DFT results

unsupported (011) nanosheet comprising 12 cationic layers of orthorhombic Pca21-HfO$_{2}$, polar axis c, with 1 × (OH⁻ added on the positive face and H⁺ added on the negative face) per 37 Å² cell
functional: PBEsol on r2SCAN+rVV10 geometries
remark: not checked against measurements; the bare film is only metastable
reaction energy ΔE per +/− charge pair deposited on the surfaces of the adsorbate-free slab, with H$_{2}$O as reactant (negative if downhill): -3.556 eV